DFT results

1. La3CuSiS7 [P63], As substituting for S (site 3 of 3), 1 in 28: DFT (r2SCAN) substitutional energy 2.82 eV
2. Fe4Pd4Ni [I4/mmm], (001) surface, 5.4 Å film: DFT (r2SCAN) electron work function 4.41 eV
3. CoRhNi4Si6 [I4/mmm]: rSCAN density of states within about 0.4 eV of the Fermi energy 0.468 states/eV per atom
4. calcium lead antimonide (Ca<sub>10</sub>PbSb<sub>5</sub>) [Amm2], far pair: r²SCAN+rVV10 density of states within about 0.4 eV of the Fermi energy 0.250 states/eV per atom
5. Y2SbTe [P4/mmm], (110) surface, 9.2 Å film: HISS+SOC (remark: doubtful) density of states within about 0.2 eV of the Fermi energy 0.310 states/eV per atom
6. Ni6SnGeSe8 [Imm2]: PET-OMat-S (machine-learned potential) shear modulus (VRH average) 11.32 GPa, modulus of elasticity (Hill average) 32.18 GPa, maximum phonon frequency at Γ (simulation cell) 237.1 cm-1, Ni<sub>3</sub>GeSe<sub>4</sub>–Ni<sub>3</sub>SnSe<sub>4</sub> mixing energy (Amm2 endmembers as reference) 1.440 meV atom⁻¹, Poisson's ratio from the Hill-averaged bulk and shear moduli 0.421, longitudinal wave velocity of the polycrystalline aggregate 3.787 km s⁻¹
7. manganese gallium vanadium selenide (Mn<sub>3</sub>GaVSe<sub>8</sub>) [R3m], neutral gallium-on-selenium antisite (next to 3 Mn), 26-atom cell, from the pure elements: DFT (PBEsol) (remark: doubtful) defect formation enthalpy ΔH<sub>f</sub> 1.75 eV
8. Cs<sub>2</sub>HgClBr<sub>3</sub> [Immm], (100)-oriented surface, 8.2 Å film: BEEF-vdW (remark: doubtful: it includes the strain energy of another functional's geometry) surface energy per unit area 0.18 J m⁻²
9. Mo₂SSeTe₂ [P1], P_{Se} center, 1 in 6: hybrid DFT (HSE06) (remark: doubtful: it includes the strain energy of another functional's geometry) substitutional energy 1.44 eV
10. AlB<sub>6</sub>N<sub>7</sub> [C2], indium on the boron site (site 3 of 3), 1 in 24: DFT (r2SCAN) a 8.388 Å, lattice constant b 3.785 Å, c lattice constant 6.016 Å, mean dopant-site bond length (CN = 4) 1.977 Å, change in average atomic volume 4.437 %
11. strontium tin arsenide (SrSn<sub>2</sub>As<sub>2</sub>) [R-3m]: PET-MAD-S 1.6 (machine-learned potential) ΔE<sub>f</sub> -0.62 eV atom⁻¹
12. intermetallic MnFe<sub>2</sub>Ni [P4mm], (110)-oriented surface, 5.2 Å film: DFT (PBEsol) total magnetic moment per atom 2.37 μB per atom